DFT results

crystal	method	smallest bond length between Si of the adsorbate and Pt of the surface [Å]	length of the Si–H bond in the adsorbed state [Å]
SiH adsorbed on Pt(111)	rev-vdW-DF2	2.30	1.49